Simulation summary

crystal	space group	system	method	result
Mn1 Ni5 P1	P4/mmm	Niᵢ⁰ defect, 28-atom cell	DFT-PBEsol	D(E) averaged from about 0.4 eV below to about 0.4 eV above E_F 0.654 states/eV per atom; DOS spin polarization near E_F 32.52 %; total spin magnetic moment of the cell 16.36 μB; maximum atom-resolved spin moment 3.418 μB
S4 Se4 Ta1 W3	Cm	As(Se) defect (site 4 of 4), 1 in 8	r2SCAN+D3(BJ)	D(E) averaged from about 0.4 eV below to about 0.4 eV above E_F 0.265 states/eV per atom
B4 Ni5 Pd3	Cm	-	BEEF-vdW	D(E) averaged from about 0.4 eV below to about 0.4 eV above E_F 0.467 states/eV per atom
MgScAu2	Fm-3m	-	DFT-HSE06	D(E) averaged from about 0.4 eV below to about 0.4 eV above E_F 0.431 states/eV per atom
C3 Nb2 Y2	P1̄	Nᵢ⁰ defect, 35-atom cell	DFT-PBEsol	D(E) averaged from about 0.4 eV below to about 0.4 eV above E_F 0.430 states/eV per atom
ordered Hf₀.₇₅Ti₀.₂₅N	C2/m	V(Hf)⁰ defect (site 3 of 4), 48-atom cell	DFT-HSE06	D(E) averaged from about 0.4 eV below to about 0.4 eV above E_F 0.249 states/eV per atom
Au8 Cu1 In2	Immm	-	DFT-PBEsol	D(E) averaged from about 0.4 eV below to about 0.4 eV above E_F 0.316 states/eV per atom
Al2 La1 Y1	Fm3̄m	Y(La)⁰ defect, 32-atom cell	r2SCAN+SOC	D(E) averaged from about 0.4 eV below to about 0.4 eV above E_F 0.413 states/eV per atom
Hf1 K3 O9 Ta2	P3̄m1	Sb(Ta) defect, 1 in 6	DFT-HSE06	D(E) averaged from about 0.4 eV below to about 0.4 eV above E_F 0.345 states/eV per atom
Ag2 Mg3 Y3 Zn1	P31m	Mg(Ag)⁰ defect, 27-atom cell	HSE12	D(E) averaged from about 0.4 eV below to about 0.4 eV above E_F 0.535 states/eV per atom
Nb1 P1 Ru1	Pnma	-	HSEsol	D(E) averaged from about 0.4 eV below to about 0.4 eV above E_F 0.235 states/eV per atom
Al2 Au4 Ca1 Sc1	R3̄m	V(Ca)⁰ defect, 32-atom cell	DFT (LDA)	D(E) averaged from about 0.4 eV below to about 0.4 eV above E_F 0.469 states/eV per atom
B2 Co9 Si4	I4̄2m	V(Co)⁰ defect (12-fold site), 30-atom cell	DFT (LDA)	D(E) averaged from about 0.4 eV below to about 0.4 eV above E_F 0.855 states/eV per atom; DOS spin polarization near E_F -18.18 %; total spin magnetic moment of the cell 5.511 μB; maximum atom-resolved spin moment 0.557 μB
Co1 Cu2 Ru1	P4/mmm	-	vdW-DF-cx	D(E) averaged from about 0.4 eV below to about 0.4 eV above E_F 1.220 states/eV per atom; DOS spin polarization near E_F -35.18 %; maximum atom-resolved spin moment 1.715 μB
Al9 Ca2 La1	C2/m	V(Ca)⁰ defect, 36-atom cell	DFT-PBEsol	D(E) averaged from about 0.4 eV below to about 0.4 eV above E_F 0.469 states/eV per atom
Cu2 Sr2 Zn1	C2/m	Au(Cu) defect, 1 in 14	DFT-r2SCAN	D(E) averaged from about 0.4 eV below to about 0.4 eV above E_F 0.500 states/eV per atom